Computed values

[r²SCAN + a Boltzmann size-effect model] cubic Li1 Pd2 Sn1 (Fm-3m), monocrystalline with (001) top facet, current flow along [110], zero surface specularity (remark: not checked against measurements; its bulk resistivity comes from a calculation that missed its lab check; the phonons aren't converged; the lattice has imaginary phonons at 295 K in one or more functionals): ρ(295 K) of a square wire, w = h = 5 nm = 27.0 μΩ cm, ρ(295 K) of a square wire, w = h = 10 nm = 18.1 μΩ cm, ρ(295 K) of a square wire, w = h = 20 nm = 13.5 μΩ cm
[r²SCAN + a Boltzmann size-effect model] C15 CuBe2, orientation-averaged, single crystal, diffuse surface scattering (p = 0) (remark: not checked against measurements; its bulk resistivity comes from a calculation that missed its lab check): ρ(295 K) of a square wire, w = h = 5 nm = 30.1 μΩ cm, ρ(295 K) of a square wire, w = h = 10 nm = 17.6 μΩ cm, ρ(295 K) of a square wire, w = h = 20 nm = 11.1 μΩ cm, ρ(295 K) of a square wire, w = h = 50 nm = 7.17 μΩ cm
[r²SCAN + a Boltzmann size-effect model] hexagonal vanadium disilicide, (10-11) surface orientation, in-plane transport direction orthogonal to [-12-10], no grain boundaries, purely diffuse surface scattering (remark: not checked against measurements; its bulk resistivity comes from a calculation that missed its lab check): ρ(295 K) of a square wire, w = h = 5 nm = 80.3 μΩ cm, ρ(295 K) of a square wire, w = h = 10 nm = 61.2 μΩ cm, ρ(295 K) of a square wire, w = h = 20 nm = 51.8 μΩ cm
[PBEsol + a Boltzmann size-effect model] AuCd-type MoIr, orientation-averaged, single crystal, diffuse surface scattering (p = 0) (remark: not checked against measurements; its bulk resistivity comes from a calculation that missed its lab check): ρ(295 K) of a square wire, w = h = 5 nm = 24.0 μΩ cm, ρ(295 K) of a square wire, w = h = 10 nm = 16.8 μΩ cm, ρ(295 K) of a square wire, w = h = 20 nm = 13.2 μΩ cm, ρ(295 K) of a square wire, w = h = 50 nm = 11.1 μΩ cm
[r²SCAN + a Boltzmann size-effect model] orthorhombic scandium digermanide (Cmcm), monocrystalline with (010) top facet, current flow along [001], zero surface specularity (remark: not checked against measurements; its bulk resistivity comes from a calculation that missed its lab check): ρ(295 K) of a square wire, w = h = 5 nm = 31.2 μΩ cm, ρ(295 K) of a square wire, w = h = 10 nm = 21.8 μΩ cm, ρ(295 K) of a square wire, w = h = 20 nm = 17.3 μΩ cm
[r²SCAN + a Boltzmann size-effect model] MgNiGe (Pnma), (101) top surface, current in that plane and perpendicular to [010], single crystal with fully diffuse surfaces (remark: not checked against measurements; its bulk resistivity comes from a calculation that missed its lab check): ρ(295 K) of a square wire, w = h = 5 nm = 69.4 μΩ cm, ρ(295 K) of a square wire, w = h = 10 nm = 46.1 μΩ cm, ρ(295 K) of a square wire, w = h = 20 nm = 34.3 μΩ cm
[r²SCAN + a Boltzmann size-effect model] orthorhombic gallium (Cmcm), monocrystalline with (001) top facet, current flow along [100], zero surface specularity (remark: not checked against measurements; the lattice has imaginary phonons at 295 K in one or more functionals): ρ(295 K) of a square wire, w = h = 5 nm = 23.7 μΩ cm, ρ(295 K) of a square wire, w = h = 10 nm = 18.2 μΩ cm, ρ(295 K) of a square wire, w = h = 20 nm = 15.3 μΩ cm
[r²SCAN + a Boltzmann size-effect model] LuOs2Si2 (I4/mmm), (100) top surface, current along [010], single crystal with fully diffuse surfaces (remark: not checked against measurements; its bulk resistivity comes from a calculation that missed its lab check): ρ(295 K) of a square wire, w = h = 5 nm = 49.6 μΩ cm, ρ(295 K) of a square wire, w = h = 10 nm = 35.1 μΩ cm, ρ(295 K) of a square wire, w = h = 20 nm = 27.8 μΩ cm
[PBEsol + a Boltzmann size-effect model] cubic Al1 Zr3 (Pm-3m), orientation-averaged, single crystal, diffuse surface scattering (p = 0) (remark: not checked against measurements; its bulk resistivity comes from a calculation that missed its lab check): ρ(295 K) of a square wire, w = h = 5 nm = 58.6 μΩ cm, ρ(295 K) of a square wire, w = h = 10 nm = 44.2 μΩ cm, ρ(295 K) of a square wire, w = h = 20 nm = 37.3 μΩ cm, ρ(295 K) of a square wire, w = h = 50 nm = 33.4 μΩ cm
[r²SCAN + a Boltzmann size-effect model] cubic In1 Pd3 (Pm-3m), (001) surface orientation, in-plane transport direction orthogonal to [100], no grain boundaries, purely diffuse surface scattering (remark: not checked against measurements; its bulk resistivity comes from a calculation that missed its lab check): ρ(295 K) of a square wire, w = h = 5 nm = 32.2 μΩ cm, ρ(295 K) of a square wire, w = h = 10 nm = 21.4 μΩ cm, ρ(295 K) of a square wire, w = h = 20 nm = 15.7 μΩ cm
[r²SCAN + a Boltzmann size-effect model] Ta2AlC MAX phase (P6_3/mmc), (10-10) surface orientation, in-plane transport direction orthogonal to [-12-10], no grain boundaries, purely diffuse surface scattering (remark: not checked against measurements; its bulk resistivity comes from a calculation that missed its lab check): ρ(295 K) of a square wire, w = h = 5 nm = 154 μΩ cm, ρ(295 K) of a square wire, w = h = 10 nm = 104 μΩ cm, ρ(295 K) of a square wire, w = h = 20 nm = 77.4 μΩ cm
[r²SCAN + a Boltzmann size-effect model] hexagonal Li1 Pd1 (P-6m2), orientation-averaged, single crystal, diffuse surface scattering (p = 0) (remark: not checked against measurements; its bulk resistivity comes from a calculation that missed its lab check): ρ(295 K) of a square wire, w = h = 5 nm = 41.7 μΩ cm, ρ(295 K) of a square wire, w = h = 10 nm = 23.2 μΩ cm, ρ(295 K) of a square wire, w = h = 20 nm = 13.8 μΩ cm, ρ(295 K) of a square wire, w = h = 50 nm = 8.07 μΩ cm